TaZn2Si (space group P4/mmm); PET-OMat-S (machine-learned potential); energy of formation: 0.0 eV per atom
MgHf₂N (space group Cmcm, #63); DFT (r2SCAN) (remark: without LO-TO splitting); top optical phonon: 543 cm⁻¹
Au₄H₄SeS₃ (space group Cm, #8), -1.6% biaxial strain in the (100) plane; r²SCAN+D3(BJ)-ATM; energy relative to the unstrained cell: 0.494 meV/atom; mean in-plane stress, positive in tension: -0.264 GPa
Ag₄PdNi (space group Pmmm, #47); WC; density of states within about 0.2 eV of the Fermi level: 0.498 states/eV per atom
Cd2Al2Se5 (space group P-3m1); rVV10; energy of formation: -0.7 eV per atom
MnCoNiSn (space group F-43m), on the lattice of MnCoNiAl; DFT (r2SCAN) (remark: without LO-TO splitting); top optical phonon: 312 cm⁻¹
HfVS₃Se (space group P3m1, #156); rVV10; lowest optical phonon at the zone centre (negative if imaginary): 27.57 cm⁻¹
2H-SnS2 (space group P-3m1), +4.5% shear strain between [11-20] and [1-100]; r²SCAN+D3(BJ); mean distance to the nearest neighbour: 2.538 Å; shortest distance from S to its first shell of neighbours: 2.538 Å; longest distance from S to its first shell of neighbours: 2.601 Å
Ba4Ca2HfO8 (space group I4/mmm); MACE-MPA-0 (machine-learned potential); highest zone-centre vibration of the computed cell: 551.0 cm⁻¹
Cd4Mg2Se3STe2 (space group C2); DFT (r2SCAN); energy of formation: -0.9 eV per atom
Rb2SeCl4IBr (space group I4mm); DFT (r2SCAN); hole mass (harmonic mean over directions): 1.437 m_e; highest zone-centre vibration of the computed cell: 264.2 cm⁻¹
cubic CaRbCl₃; SCAN; volume: 31 Å³ per atom